Compound; Space group; System; Functional; Remark; Density of states within about 0.4 eV of the Fermi energy [states/eV per atom]
tetragonal Pd5Sn7; No. 107; -; HSE06 hybrid DFT; -; 0.298
LaSnO; P4/nmm; -; BEEF-vdW; doubtful; 0.332
trigonal Ge4S3Se3Te2; No. 156; -; rVV10; -; 0.487
tetragonal Ti2Co3NiAl6; No. 107; at 6 GPa; DFT (PBEsol); -; 0.609